Within r²SCAN, an O atom (bonded to 1 In, 1 Ga and 1 Zn; 3.37 Å from the defect) at interstitial H (charge +1; as a hydroxyl; nearest metals Ga at 2.4 Å, In at 2.6 Å, Zn at 2.8 Å, Ga at 3.2 Å and Zn at 3.3 Å) in low-density a-InGaZnO4 model with ρ = 4.75 g·cm⁻³ (remark: not checked against measurements; a learned potential made the glass; without the cell's charged background, about 0.2 eV higher per unit of positive charge; with the core hole its sign may differ) is found to have an initial-state O 1s binding energy relative to the average for oxygen in the defect-free film of 0.25 eV and an O 1s BE shift (initial state only, same atom, defective minus pristine) of 0.07 eV.